Simulation summary

Crystal; Case; Method; Remark; D_0 [eV]
gas-phase dissociation La(SiMe3)Cl2 → LaCl2 + SiMe3; -; PBE0-D3(BJ)//ωB97X-D3(BJ); not checked against measurements; 2.26
gas-phase dissociation PtCp(OH) → PtCp + OH; -; CCSD(T)//ωB97X-D3(BJ); not checked against measurements; 3.96
gas-phase dissociation Hf(GeH3)(NMe2)3 → Hf(NMe2)3 + GeH3; -; B2GP-PLYP-D3(BJ)//ωB97X-D3(BJ); not checked against measurements; 3.31
gas-phase dissociation SbCl3(OMe2) → SbCl2(OMe2) + Cl; -; ωB97M-V//ωB97X-D3(BJ); not checked against measurements; 3.41
gas-phase dissociation Mg(EtCp)(NH2) → Mg(NH2) + EtCp; -; r2SCAN-D4//ωB97X-D3(BJ); not checked against measurements; 3.30
gas-phase dissociation IrCp(vtms)(CO) → IrCp(vtms) + CO; vtms: vinyltrimethylsilane; PBE0-D3(BJ)//ωB97X-D3(BJ); not checked against measurements; 2.37
gas-phase dissociation V(NtBu)F3 → V(NtBu)F2 + F; -; r2SCAN-D4//ωB97X-D3(BJ); "not checked against measurements; the double hybrid and the other functionals disagree"; 5.42
gas-phase dissociation VCl3(NEt2) → VCl3 + NEt2; -; B2GP-PLYP-D3(BJ)//ωB97X-D3(BJ); "not checked against measurements; spin-contaminated"; 2.30
gas-phase dissociation Se(OiPr)2 → Se(OiPr) + OiPr; -; PBE0-D3(BJ)//ωB97X-D3(BJ); not checked against measurements; 2.35
gas-phase dissociation LaCp2(SiH3) → LaCp(SiH3) + Cp; -; r2SCAN-D4//ωB97X-D3(BJ); not checked against measurements; 4.17
gas-phase dissociation B(OEt)3 → B(OEt)2 + OEt; -; CCSD(T)//ωB97X-D3(BJ); "not checked against measurements; a structure keeps a stray imaginary mode"; 5.84
gas-phase dissociation SnMe3(NCO) → SnMe2(NCO) + CH3; -; CCSD(T)//ωB97X-D3(BJ); not checked against measurements; 3.00
the gas-phase dissociation FeCpEt(CO)2 → FeCpEt(CO) + CO; -; ωB97M-V//ωB97X-D3(BJ); "not checked against measurements; a ground state's spin is unsure"; 1.14
the gas-phase dissociation Ta(NEt)F3 → TaF3 + NEt; -; CCSD(T)//ωB97X-D3(BJ); not checked against measurements; 5.86
Co(O2CH)2(g) dissociating to Co(O2CH)(g) and O2CH(g); -; CCSD(T)//ωB97X-D3(BJ); not checked against measurements; 5.20
gas-phase dissociation Sc(OH)(OiPr)2 → Sc(OiPr)2 + OH; -; r2SCAN-D4//ωB97X-D3(BJ); not checked against measurements; 5.25